* Al3GaPAs3 [Cm]: HSE06 calculated band gap 2.03 eV
* V3Ru3Ga2 (11-20) surface [R3m], film 6.3 angstroms in thickness: HSE06 calculated band gap 0.00 eV
* CrWCo10 [Cm]: PBEsol+DMFT calculated band gap 0.00 eV
* PdTeI (001) surface [P42/mmc], film 5.6 angstroms in thickness: HSE12 calculated band gap 0.00 eV
* CdClI [P21/m], sheet, 2 layers: HSE06+D3 calculated band gap 3.69 eV
* Fr2ThI6 (10-10) surface [P-3m1], film 14.5 angstroms in thickness: TASK calculated band gap 3.99 eV
* AuSb2S2 [P21/m], sheet, 1 layer: HISS calculated band gap 0.00 eV
* LaAl2Ge2, (11-20) film, about 8 Å thick: HSE06 calculated band gap 0.00 eV
* V2W (10-10) surface [P63/mmc], film 8.5 angstroms in thickness: HSE06 calculated band gap 0.00 eV
* W3Mo2Ge2Si8 (001) surface [C2/m], film 11.4 angstroms in thickness: HSE06 calculated band gap 0.00 eV
* Ba2Nb2O7 (110) surface [C2/m], film 6.2 angstroms in thickness: HISS+SOC calculated band gap 6.08 eV
* KLaHfZrO6 [Cm]: r2SCAN calculated band gap 4.25 eV